HgAg$_{2}$I$_{4}$ (I$\bar{4}$2m, #121), (101) surface, thickness t = 17.0 Å; HSE12s; electron affinity χ 4.1 eV
Sn$_{2}$Pb$_{3}$S$_{3}$Se$_{2}$ (Cm, #8), neutral S$_{Se}$ (next to 3 Pb and 3 Sn), 30-atom supercell, elemental reference states; DFT (r2SCAN); E$_{f}$ 0.0 eV
Al$_{3}$RhSc$_{3}$Si$_{2}$ (P$\bar{6}$2m, #189), (10$\bar{1}$0) surface, thickness t = 17.1 Å; DFT (r2SCAN); nearest-neighbor distance averaged over all atoms 2.614 angstrom; extent of the slab's atomic coordinates along the surface normal 15.92 angstrom; shortest interatomic contact 2.523 angstrom
2H-ScCuO2 (P63/mmc), Cr substituting for Sc, 12.5% Cr; PBEsol+U+SOC; cell spin magnetic moment 2.999 Bohr magnetons; highest spin magnetic moment among all atomic sites 3.014 Bohr magnetons; largest absolute orbital contribution to an atom's magnetic moment 0.040 Bohr magnetons
ZrMgLi$_{2}$Se$_{2}$S$_{2}$ (P2/m, #10); DFT-PBEsol; calculated density 3.894 g/cc; nearest-neighbor distance averaged over all atoms 2.580 angstrom; length of lattice vector a 6.458 angstrom; b lattice parameter 3.766 angstrom; c-axis length 6.519 angstrom; lattice parameter β (conventional cell) 109.0 deg
ordered GeS$_{0.4}$Se$_{0.4}$Te$_{0.2}$ (Cm, #8), neutral Vac$_{Se}$ (site 2 of 2), 30 atoms per supercell; SCAN+rVV10 (remark: doubtful: the cells may differ in a second way, such as a distortion that only some of them made, so their differences needn't come from the stated change); calculated largest spacing between adjacent energy levels near the Fermi level 0.218 eV; calculated highest occupied to lowest unoccupied eigenvalue gap 0.218 eV
Fe6Ga (R-3m); MACE-MPA-0 (machine-learned potential); polycrystalline shear modulus in the Voigt-Reuss-Hill approximation 76.67 GPa; E$_{VRH}$ 201.2 GPa; elastic constant C$_{11}$ 313.5 GPa; elastic constant C$_{12}$ 132.1 GPa; elastic constant C$_{13}$ 98.87 GPa; elastic constant C$_{33}$ 322.0 GPa
PtMnF$_{6}$ (R$\bar{3}$, #148), (10$\bar{1}$0) surface, thickness t = 7.6 Å; r2SCAN+rVV10 (remark: not the ground state); highest spin magnetic moment among all atomic sites 4.143 Bohr magnetons
Tl$_{3}$AsSeS$_{2}$ (Cm, #8); PET-OMAD-S (machine-learned potential) (remark: doubtful: the cell and its end members may not have kept one structure); energy of mixing ΔE$_{mix}$ (reference states: Tl$_{3}$AsSe$_{3}$ and Tl$_{3}$AsS$_{3}$, both in space group R3m) -1.118 meV per atom
HgCd$_{2}$SeTe$_{2}$ (P3m1, #156), neutral Vac$_{Hg}$ (site 1 of 2), 36 atoms per supercell; DFT (r2SCAN); average outward relaxation of the first-neighbor shell around the defect -0.281 angstrom; maximum host-atom displacement Δr$_{max}$ 0.286 angstrom
Sn$_{3}$Ag$_{4}$Se$_{8}$ (R$\bar{3}$m, #166), neutral Vac$_{Se}$ (4-fold site), 30 atoms per supercell; DFT (r2SCAN); density of states within about 0.4 eV of the Fermi energy 0.361 states/eV per atom
Co5Pd2Ni (R3m); PET-OMat-S (machine-learned potential); bulk modulus 185 GPa
BiAu (Fddd, #70); DFT-PBEsol (remark: doubtful); density of states within about 0.2 eV of the Fermi energy 0.420 states/eV per atom
ordered CdS$_{0.6}$Se$_{0.4}$ (Imm2, #44), (100) surface, thickness t = 8.4 Å; mTASK; electron affinity χ 3.0 eV
Mo$_{2}$AsS$_{2}$ (P2$_{1}$/m, #11); SevenNet-l3i5 (machine-learned potential); V/N 17 Å³/atom
SnPd$_{8}$Pt$_{2}$ (P$\bar{1}$, #2), neutral Sn$_{Pt}$, 33 atoms per supercell; hybrid DFT (HSE06); density of states within about 0.4 eV of the Fermi energy 0.670 states/eV per atom